r2SCAN+D3(BJ) predicts that ScSbSe2Te (space group R3m) has a me* of 0.66 m_e.